Calculated properties

Q: What does r²SCAN give for AuIn (space group Cmcm)?
A: The V/N is 21.1 Å³/atom.

Q: What does r²SCAN give for Sn$_2$Se$_3$ (space group Pnma)?
A: The V/N is 28.2 Å³/atom.

Task: estimate the LDA result for Ti$_2$Rh$_2$AsP (space group P$\bar{4}$m2).
Answer: V/N 15.6 Å³/atom

Task: estimate the MACE-MPA-0+D3(BJ) (machine-learned potential) result for CaZn$_3$Ta$_4$N$_4$O$_8$ (space group P$\bar{4}$2m).
Answer: V/N 11.7 Å³/atom

Q: What does r²SCAN give for Pt$_2$B (space group P6$_3$/mmc)?
A: The V/N is 12.8 Å³/atom.

Task: estimate the PET-MAD-S 1.6 (machine-learned potential) result for In4GeS3 (space group I4/mmm).
Answer: V/N 22.1 Å³/atom

Q: What does GGA-PBEsol give for Sr$_2$Pd$_6$Ga (space group C2/m)?
A: The V/N is 18.6 Å³/atom.

Task: estimate the PET-OMat-S (machine-learned potential) result for Mg$_2$FeGa$_3$ (space group Cmcm).
Answer: V/N 16.2 Å³/atom